At the DFT (r2SCAN) level, KCuHfTeSe2 (C2/m, monoclinic) shows a mean atomic volume of 27 Å³ per atom.
According to DFT-PBEsol, Sr2Ge5N8 (Pmn21) has a mean atomic volume of 14 Å³ per atom.
At the DFT (r2SCAN) level, FeCo4Pt4 (C2/m, monoclinic) shows a mean atomic volume of 13 Å³ per atom.
At the r2SCAN+rVV10 level, Ba4Sb2Te (I-42d, tetragonal) shows a mean atomic volume of 41 Å³ per atom.